Simulation summary

With DFT (r2SCAN), we obtain for a Ca dopant on a Zr site in rock-salt zirconium(III) nitride (1 of 27 replaced) a lattice constant a of 4.593 Å, a mean distance from the doped site to its 6 nearest neighbours of 2.362 Å and a change in volume per atom of 0.475 %. With DFT (r2SCAN), we obtain for a (001)-oriented surface of NaCl-type neptunium monoantimonide (15.3 Å thin film) a work function of 3.9 eV. Calculations on a neutral Zn-site vacancy (8-fold site) in Hf-Zn compound Hf5Zn3 (#123) (supercell size: 32 atoms) with DFT (r2SCAN) yield a density of states within about 0.4 eV of the Fermi level of 0.606 states/eV per atom. Calculations on a Se dopant on an O site (site 4 of 4) in beta-trilithium tantalate (1 of 16 replaced) with DFT (PBEsol) yield a lattice constant a of 8.933 Å, a lattice constant b of 8.744 Å, a lattice constant c of 9.319 Å, a mean distance from the doped site to its 6 nearest neighbours of 2.401 Å and a change in volume per atom of 9.084 %. With DFT (PBEsol), we obtain for Li3PSO3 (#8) a highest zone-centre vibration of the computed cell of 987.3 cm⁻¹. Calculations on a neutral Sb-on-Ge antisite in Zr5Ge2Sb (Fmmm) (32-atom cell, from the pure elements) with hybrid DFT (HSE06) (remark: doubtful: it includes the strain energy of another functional's geometry) yield a formation energy of 0.2 eV. With MACE-MPA-0 (machine-learned potential), we obtain for the yttrium platinum silicide YPt2Si (#62) a volume of 18 Å³/atom. Calculations on a (100)-oriented surface of CdHg2Se2Te (#36) (6.6 Å thin film) with DFT-LDA (remark: doubtful: it includes the strain energy of another functional's geometry) yield a surface energy of 0.2 J/m2. With DFT (r2SCAN), we obtain for the (311) surface of L12 CrPt3 (Pm-3m) (4.7 Å film) a theoretical band gap of 0.0 eV. Calculations on a (010)-oriented surface of lanthanum manganese nickel oxide La2MnNiO6 (#14) (8.1 Å thin film) with r2SCAN+rVV10 yield a magnetic moment of 0.5 μB/atom. Calculations on a (100)-oriented surface of Fe-Co-Pt compound FeCoPt (#107) (4.0 Å thin film) with HSE12s yield a theoretical band gap of 0.0 eV. Calculations on a neutral Rh interstitial in YRhBC (P4/nmm) (32-atom cell) with rMS-RPBEl yield a density of states within about 0.4 eV of the Fermi level of 0.419 states/eV per atom. With OFR2, we obtain for the Ir-Pt compound Ir5Pt (#65) a density of states within about 0.2 eV of the Fermi level of 1.026 states/eV per atom. With DFT (PBEsol), we obtain for the (11-20) surface of In3Al2N2P3 (R3m) (7.6 Å film) an electron affinity of 4.6 eV. With hybrid DFT (HSE06), we obtain for Cu substituting for Pt in Y2PtSi3 (P6/mmm) (1 in 4) (remark: doubtful: it includes the strain energy of another functional's geometry) a substitution energy of 2.2 eV. With DFT (r2SCAN), we obtain for In substituting for Ge (site 2 of 3) in La2Pd3ZnGe4 (C222) (1 in 12) a lattice constant a of 6.130 Å, a lattice constant b of 6.142 Å, a lattice constant c of 10.48 Å, a mean distance from the doped site to its 4 nearest neighbours of 2.653 Å and a change in volume per atom of 1.127 %. With DFT (r2SCAN), we obtain for CaAg2IrF8 (P2/m) a density of states within about 0.4 eV of the Fermi level of 0.352 states/eV per atom, a spin polarisation near the Fermi level of -49.95 % and a largest spin moment on one atom of 0.431 μB. Calculations on a (10-10)-oriented surface of Sc-Pd-Ga compound ScPd2Ga (#194) (3.7 Å thin film) with DFT (r2SCAN) yield a mean distance to the nearest neighbour of 2.527 Å, a distance between the film's outermost nuclei of 2.516 Å and a shortest distance between two atoms of 2.509 Å. Calculations on the (100) surface of Mn3Ga2Al (Cmmm) (3.8 Å film) with HISS yield a magnetic moment of 2.1 μB/atom. Calculations on a (100)-oriented surface of Ti-Ir-Ga compound TiIr2Ga (#139) (8.1 Å thin film) with optPBE-vdW yield a work function of 4.6 eV. With DFT (PBEsol), we obtain for the (110) surface of Ti2CoCu (P4mm) (6.4 Å film) a surface energy of 2.0 J/m2. With r2SCAN+SOC, we obtain for the (010) surface of Pd3AgTe (P21/m) (4.7 Å film) (remark: doubtful: it includes the strain energy of another functional's geometry) a surface energy of 0.8 J/m2. Calculations on a H dopant on an O site in cubic monocalcium silicate perovskite (1 of 24 replaced) with DFT (r2SCAN) yield a theoretical widest gap near the Fermi level of 3.533 eV and a theoretical gap between filled and empty levels of 0.722 eV. Calculations on a (10-10)-oriented surface of Ni-Cu-In compound Ni2CuIn2 (#164) (7.1 Å thin film) with hybrid DFT (HSE06) (remark: doubtful) yield a density of states within about 0.2 eV of the Fermi level of 0.337 states/eV per atom. With hybrid DFT (HSE06), we obtain for a Sn dopant on a Ta site (next to 5 Si, 2 Ta and 8 V) in tantalum niobium vanadium silicide Ta3NbV6Si6 (#38) (1 of 6 replaced) a density of states within about 0.4 eV of the Fermi level of 0.441 states/eV per atom. With TASK, we obtain for the (010) surface of RbCO2 (Pbam) (16.9 Å film) a work function of 3.5 eV. With DFT-LDA, we obtain for a (100)-oriented surface of NaAg2AsO4 (#121) (12.3 Å thin film) (remark: doubtful: it includes the strain energy of another functional's geometry) a surface energy of 0.7 J/m2. Calculations on a (001)-oriented surface of ε-Au3In (5.1 Å thin film) with DFT (r2SCAN) yield a mean distance to the nearest neighbour of 2.796 Å, a distance between the film's outermost nuclei of 2.817 Å and a shortest distance between two atoms of 2.789 Å. With PET-OMat-S (machine-learned potential), we obtain for the barium cobalt rhodium germanide BaCoRhGe2 (#119) a shear modulus (Hill average) of 33.41 GPa, a Young's modulus (Hill average) of 84.69 GPa, an elastic constant C11 of 118.5 GPa, an elastic constant C12 of 49.10 GPa, an elastic constant C13 of 45.63 GPa and an elastic constant C33 of 61.74 GPa. With HSEsol, we obtain for HfZr5C2P2 (Amm2) (remark: doubtful: it includes the strain energy of another functional's geometry) an energy of mixing from Zr3CP and Hf3CP in the Cmcm structure of -5.291 meV/atom. Calculations on a Nb dopant on a Ti site in Ti-Co-Pt-Al compound TiCoPtAl (#119) (1 of 8 replaced) with DFT-LDA (remark: doubtful: it includes the strain energy of another functional's geometry) yield a substitution energy of 1.3 eV. With PBE0@PBE, we obtain for a neutral Bi-on-Sb antisite in a sheet of BiSbTe3 (20-atom cell) a theoretical widest gap near the Fermi level of 1.844 eV and a theoretical gap between filled and empty levels of 1.844 eV.